Simulation summary

According to GGA-PBEsol, GeO$_8$Si$_2$Sn (P1) (remark: doubtful: the cell and its end members may not have kept one structure) has an energy relative to the composition-weighted average of GeSiO$_4$ and SnSiO$_4$ in their Pc forms of 5.061 meV per atom.